A C atom (bonded to H, 2 C and In; one of 3 alike) of intact adsorbed InCp on bare Cu(111) slab (surface coverage 1.14 nm⁻²) was studied in r²SCAN ΔSCF on r²SCAN+rVV10 geometries (remark: not checked against measurements; a charge-transfer final state, so the main line may lie higher), where its core-level C 1s binding-energy shift (relative to C bonded to H, 2 C and In in gaseous InCp, after adding the adsorbate-free surface's work function) equals -0.51 eV and its final-state (screening) part of the C 1s shift (relative to C bonded to H, 2 C and In in gaseous InCp, after adding the adsorbate-free surface's work function) equals -1.90 eV.
the reaction Ni(iPr-dad)2* → Ni(CH3CH(CH3)NCHCHNC(CH3)CH3)(iPr-dad)* + H* on Ni/Si-terminated NiSi(111) precovered with 3.9 I per nm² (1.54 nm² cell, iPr-dad: 1,4-diisopropyl-1,4-diazabutadiene) was studied in optB88-vdW//rev-vdW-DF2 (remark: the same calculation in rev-vdW-DF2 missed its lab check on clean surfaces' barriers; it binds differently on the clean surface), where its transition-state destabilisation relative to the clean surface, both energies referenced to the gas (positive = less stable) equals 0.60 eV.
the reaction Mo(CH2CHCH2)Cp(CO)2(g) + 14/3 O3(g) → Mo(s) + 6 CO2(g) + 4 CO(g) + 5 H2(g) was studied in r²SCAN+rVV10//rev-vdW-DF2 (remark: this method missed its lab check, putting depositions too far uphill), where its E_elec(products) − E_elec(reactants) equals -31.07 eV, its Gibbs free energy of reaction at 200 °C and 1 bar partial pressure of each gas equals -37.93 eV, its Gibbs free energy of reaction at 300 °C and 1 bar partial pressure of each gas equals -39.17 eV and its Gibbs free energy of reaction at 400 °C and 1 bar partial pressure of each gas equals -40.42 eV.
Within DD-r²SCAN, vanadium (V, which isn't a vacancy) on Al's site in wurtzite AlN in P63mc (net spin 1 μB at charge +1 and 2 μB at charge 0) (remark: such values missed their lab check) is found to have a vertical photoluminescence energy for electron capture at charge +1 of 3.22 eV, a vertical optical transition energy for electron ionization at q = 0 of 4.96 eV, a vertical emission energy for radiative hole capture at charge state 0 of 1.69 eV and a vertical photoionization energy for hole emission from charge state +1 of 3.43 eV.
Within DFT-r2SCAN, Al on the As site in AlAs (total spin moment of 1 μB in the -1 charge state and 0 μB in the -2 charge state) (remark: from an extrapolated curve; such barriers missed their lab check, and real ones can be far lower) is found to have an Eb,p (classical, CC diagram, q = -2 before capture) of 1.43 eV.
Within r²SCAN+rVV10, the band of the O-H stretch of weakly hydrogen-bonded OH bonded to Hf and Si (one mode per cell) at the reacting site after the step O-HfCl3* + iPrOH → O-HfCl2(OiPr)* + HCl (earlier: HfCl4 binds at O-H and loses Cl as HCl) on (101) surface of α-cristobalite SiO2 with 4.9 Q³ silanols/nm² (1.6 nm² surface cell) (remark: the product may have lower forms) is found to have a mean internuclear distance r of the bonds taking part in the stretch of 0.975 Å, a bond-parallel Cartesian force constant k∥ between the two bonded atoms of 44.2 eV/Å² and a hydrogen-to-oxygen distance in the hydrogen bond of 2.23 Å.
A Ga atom (bonded to 4 O; 3.21 Å from the defect) at interstitial H (charge -1; as H on metal; nearest metals Zn at 1.6 Å, Ga at 1.9 Å, Ga at 3.0 Å, Ga at 3.1 Å and Ga at 3.2 Å) in amorphous In-Ga-Zn oxide (In:Ga:Zn = 1:2:1) was studied in DFT-r2SCAN (remark: not checked against measurements; a learned potential made the glass; usually not the lowest form at this charge; without the cell's charged background, about 0.2 eV higher per unit of positive charge; with the core hole its sign may differ), where its initial-state gallium 1s core-electron binding energy minus its mean value in the film without defects equals 0.40 eV and its change in the atom's initial-state Ga 1s binding energy on introducing the defect equals -0.01 eV.
Within HSE06 on r²SCAN geometries, an O atom (bonded to 3 In and 1 Ga; 3.15 Å from the defect) at an O vacancy with one H 2.8 Å away (charge -1; as H on metal; the missing O was bonded to 2 In and 2 Ga; the metals nearest to the vacant site are In at 1.8 Å, Ga at 1.9 Å, In at 2.2 Å, Ga at 2.5 Å and Ga at 3.6 Å) in amorphous In-Ga oxide (In:Ga = 2:1) (remark: such values missed their lab check; a learned potential made the glass; metals trap two of the electrons, and in HSE06 such forms are almost never as stable as charge +1; includes a lasting rearrangement of the glass) is found to have a ¹⁷O QCC (C_Q) of 1.95 MHz.
An ordered monolayer of the phosphonic acid C6H2F5O3P (R-PO(OH)2 → RPO3H* + ½ H2, R = pentafluorophenyl) on adsorbate-free Rh(111) surface (3.22 molecules/nm², 2 per cell) was studied in rev-vdW-DF2, where its average number of bonds to the surface equals 3 per molecule and its average distance from the adsorbate's O to the surface Rh atoms it is bonded to equals 2.27 Å.
Within BEEF-vdW + harmonic transition-state theory on rescaled rev-vdW-DF2 geometries and vibrations, outward hopping of O at the Si termination of PtSi(011) (lattice parameters b < a < c, 1.3 O atoms per nm², most stable site 2.37–4.73 Å deep → most stable site 0–2.37 Å deep) (remark: not checked against measurements) is found to have a decadic logarithm of the 200 °C rate coefficient in s⁻¹ of 4.8, a decadic logarithm of the 300 °C rate coefficient in s⁻¹ of 6.2 and a decadic logarithm of the 400 °C rate coefficient in s⁻¹ of 7.2.
Within HSE06-D3(BJ)//r²SCAN+rVV10, the reaction NH2* + N2H4 → NHNH2* + NH3 (surface group's replacement) on GaN(10-10), with one NH2 on each top Ga and one H on each top N (0.99 nm² cell) (remark: not checked against measurements; a lower path may exist) is found to have an Ea from the adsorbed state of 1.92 eV, a transition-state energy relative to the separated reactants of 1.32 eV and an Eb,rev referenced to the adsorbed products of 1.71 eV.
A Zn atom (bonded to 4 O; 2.88 Å from the defect) at an O vacancy (charge +2; the missing O was bonded to 3 Ga; nearest metals Ga at 2.3 Å, Ga at 2.4 Å, Ga at 2.7 Å, Zn at 2.9 Å and Ga at 3.1 Å) in amorphous Ga-Zn-O with Ga:Zn = 2:1 was studied in DFT-r2SCAN (remark: such values missed their lab check; a learned potential made the glass; includes a lasting rearrangement of the glass), where its ⁶⁷Zn NQCC (C_Q) equals 15.8 MHz and its quadrupolar asymmetry equals 0.74.
A vacancy of C next to a vacancy of C in C in Fd-3m (charge -1, spin 1/2, about Cs symmetry, nucleus: C with 4 C at 1.54 to 1.55 Å, 2.46 Å from the atom with the most spin, mean of 4 alike) was studied in DFT-HSE06 (remark: may be spin-contaminated), where its smallest-magnitude principal value of the ¹³C hyperfine tensor equals 23.8 MHz, its ¹³C hyperfine principal value A2 (intermediate in magnitude) equals 24.2 MHz, its largest-magnitude principal component of the carbon-13 HFC tensor equals 34.6 MHz and its core polarisation term of the ¹³C isotropic HFCC equals -3.19 MHz.
Within HSE06-D3(BJ)//r²SCAN+rVV10, a neutral Al atom on Ga's site in bare GaAs (110) slab subjected to +3.0% in-plane strain (1.44 nm² supercell) (remark: r2SCAN+rVV10 missed its lab check) is found to have a segregation energy from the sixth atomic layer to the top atomic layer, negative if favourable of 0.23 eV, an E(layer 2) − E(layer 6) of -0.04 eV, a segregation energy from the 6th to the 3rd atomic layer, negative if favorable of 0.01 eV and an energy change on moving the atom from the sixth to the fourth layer of 0.00 eV.
Within HSE06-D3(BJ)//r²SCAN+rVV10, the reaction Ga(HCOO)2* + F* + HCOOH(g) → Ga(HCOO)3* + HF(g) at the added Ga atom (originally bonded to 6 F) on (01-12) GaF3 with one additional GaF3 unit (2.01 nm² supercell) (remark: not checked against measurements; a state is an ion pair, not a neutral adsorbed molecule; a state may be metastable) is found to have a ligand uptake energy (negative = exothermic) of 0.01 eV.
Within DFT-r2SCAN, the 84 O atoms in amorphous In-Ga-Zn oxide (In:Ga:Zn = 1:1:4) (defect-free, quenched sample 5) (remark: such values missed their lab check; a learned potential made the glass) is found to have an average magnitude of the ¹⁷O quadrupole coupling constant C_Q over all O atoms of 3.19 MHz, a mean absolute ¹⁷O quadrupolar coupling constant C_Q over the 27 sites coordinated by 3 metal atoms of 4.49 MHz and a mean absolute ¹⁷O quadrupolar coupling constant C_Q over the 57 sites coordinated by 4 metal atoms of 2.57 MHz.
Within r²SCAN+rVV10, a C atom (in a molecule with no bond to the surface; bonded to H and 2 N; C-N 1.32 to 1.35 Å) of intact adsorbed 1,2,4-triazole on dimerized Si(100) (2×1) fully covered by OH/H pairs, one per dimer, with the OH groups in line along one side of the row (surface coverage 0.85 nm⁻²) (remark: the surface is metastable, as it has a lower form) is found to have a bond distance R(C–H) of 1.08 Å and a height along the surface normal, measured from the adsorbate-free slab's topmost heavy atom of 2.1 Å.
the reaction Al(EtCp)I2* → AlI2* + (EtCp)* on Al-terminated Ni2Al3(10-11) was studied in r²SCAN+rVV10//rev-vdW-DF2 (remark: the same calculation in rev-vdW-DF2 missed its lab check), where its transition-state energy relative to the gas-phase reactant equals -2.47 eV.
Within DFT-r2SCAN, a Cu interstitial complexed with a Mg dopant on an Al site in corundum (Al2O3) (most stable configuration of each charge state) (remark: not checked against measurements) is found to have a V_rel (q = 0) of 13.6 Å3, a strain derivative of the formation energy in charge state 0 under tensile biaxial strain in the (001) plane of -234 meV/% and a strain derivative of the defect formation energy under uniaxial tension along [100], charge state 0 of -82 meV/%.
The reaction H(surface) + 1/2 Br2(g) → Br(surface) + 1/2 H2(g) on 4H-SiC(000-1):H (1 ML H on the top C layer) after substitution of 3.1 H nm⁻² by Br (0.98 nm² supercell) was studied in rev-vdW-DF2//r²SCAN+rVV10 (remark: r2SCAN+rVV10 missed its lab check on metals; on the hexagonally stacked one of this polytype's two terraces), where its mean energy change of the reaction on going from zero to this coverage equals -0.03 eV.
Within r²SCAN with HSE06 band edges, a Ba dopant on a Mg site in orthorhombic ordered Mg0.5Zn0.5O in Pmc2_1 (ordered alloy) is found to have a highest stable charge state of 1 e and a minimum stable charge state of 0.00 e.
adsorbed IrCl(CO)3 on IrAl(110) (mixed Al/Ir termination, 15.6 Ir/nm² preadsorbed) (supercell area of 1.02 nm²) was studied in rev-vdW-DF2 (remark: it may split as it lands), where its net QTAIM charge on the adsorbate equals -0.46 e, its ΔΦ_ads equals 0.52 eV and its largest harmonic frequency of the adsorbed species equals 2018 cm^-1.
the aqueous conversion of [Ce(C6H5O7)(OH)(H2O)4] (square antiprismatic, singlet, ligand bound by 1 alcohol O and 2 carboxyl O, protonated at carboxyl O) to [Ce(C6H5O7)(OH)(H2O)2] (octahedral, singlet, ligand bound by 1 alcohol O and 2 carboxyl O, protonated at carboxyl O) (balanced by liquid water; ligand, in any protonation state: citrate) was studied in LC-ωPBE-D3(BJ)/SMD//B3LYP-D4 with no outer waters (remark: not checked against measurements), where its ΔG° at 25 °C equals -6.2 kJ/mol.
An O atom (bonded to 1 Ga and 3 Zn at 1.88 to 2.14 Å) in amorphous In-Ga-Zn oxide (In:Ga:Zn = 1:1:2) (defect-free, quenched sample 7) was studied in DFT-r2SCAN (remark: such values missed their lab check; a learned potential made the glass), where its ¹⁷O QCC (C_Q) equals -3.16 MHz and its quadrupolar asymmetry equals 0.66.
C-substituted InN (P63mc, In-site dopant fraction 1.39%, dopant density 4.5×10²⁰ cm⁻³) (periodic array of neutral dopants, undoped r2SCAN lattice, site symmetry m, no SOC) was studied in DFT-r2SCAN (remark: not checked against measurements), where its Fermi energy referenced to the CBM (RBA, dopant-free host, same electron density) equals 1.253 eV and its Fermi-level DOS of the undoped crystal in the rigid-band approximation (RBA) at the same electron density n equals 1.1e+21 per eV per cm³.
the gas-phase formation of VHCl3 and SiH3SiH2Cl from VCl4 and Si2H6 via ligand exchange was studied in ωB97X-D3(BJ), where its distance between the newly bonded V and H atoms in the first product equals 1.58 Å, its Mayer bond order of the first product's new vanadium–hydrogen bond equals 0.96, its net atomic charge of V in the first product by Hirshfeld partitioning equals 0.35 e, its r_Si–Cl (new bond in product 2) equals 2.06 Å, its Mayer bond order (MBO) of the newly formed Si–Cl bond in the second product equals 1.11 and its q_Hirshfeld(Si) at the reaction site in the second product equals 0.25 e.
a Ga dangling bond (backed by two As and one O) with Si in place of the Ga near the interface of Al2O3 on cation-terminated In0.5Ga0.5As(001) (0.3 Å into the In0.5Ga0.5As from interface 2, the lower cation-terminated (001) face of In0.5Ga0.5As against Al2O3) was studied in DFT-HSE06 (remark: one site in one model), where its net spin magnetic moment in charge state -1 equals 1 Bohr magnetons, its shortest bond length of the Si atom, to O, charge state -1 equals 1.669 Å, its Q(Si) from IAO analysis, charge state -1 equals 0.47 e and its Hirshfeld spin population of the most spin-polarized atom, In, charge state -1 equals 0.29 Bohr magnetons.
Within HSE06 on r²SCAN geometries, an O atom (bonded to 2 In and 2 Zn; 3.29 Å from the defect) at an O vacancy (charge 0; the missing O was bonded to 1 In and 3 Zn; nearest metals Zn at 1.9 Å, In at 2.2 Å, Zn at 2.3 Å, Zn at 2.3 Å and In at 3.3 Å) in amorphous In-Zn oxide (In:Zn = 2:1) (remark: such values missed their lab check; a learned potential made the glass; includes a lasting rearrangement of the glass) is found to have a ¹⁷O QCC (C_Q) of 1.76 MHz.
Within r²SCAN ΔSCF, an added Mg atom (bonded to 4 O at 1.95 to 2.04 Å; 2.9 Å into the monoclinic HfO2(001) from the electrode's outer plane) at Mg on Hf's site (2.9 Å into the monoclinic HfO2(001) from the electrode's outer plane) in a stack of m-HfO2(001) between two Ti3AlC(001) contacts (remark: atoms' shifts narrowly missed their lab check; one small model of the interface; the stack's own moments are left out; the oxide's binding energies are probably too high) is found to have a Fermi-level-referenced Mg 2p binding energy (calibrated with one measured line) of 50.80 eV.
Within ωB97M-V/SMD//B3LYP-D4 with no outer waters, [Sr(C2H5O7P2)(H2O)7]⁻(aq) (dodecahedral, singlet, ligand bound by 1 phosphoryl O, protonated at alcohol O and phosphoryl O; ligand, in any protonation state: 1-hydroxyethane-1,1-diphosphonate) is found to have a WBI(Sr–O), ligand phosphoryl group of 0.07, a WBI_min(Sr–OH2) of 0.03 and a largest Sr–O(water) Wiberg bond index of 0.05.
a single indium atom on the (211) face of tungsten was studied in DFT-PBEsol, where its shortest adatom–W bond length at the global-minimum site equals 2.85 Å, its zad − z_top(clean) at the lowest-energy site equals 1.54 Å, its Bader charge in the most favourable adsorption site equals 0.01 e and its magnitude of the Hirshfeld atomic spin population N↑ − N↓ of the adatom at the minimum-energy site equals 0.00 Bohr magnetons.
the reactant complex of the gas-phase ligand exchange TaH3Cp2 + AlH3 → TaH4Cp + AlH2Cp (singlet) was studied in r²SCAN-D4//ωB97X-D3(BJ) (remark: not checked against measurements), where its enthalpy minus the summed enthalpies of the isolated reactants, all at 298 K equals -92.4 kJ/mol.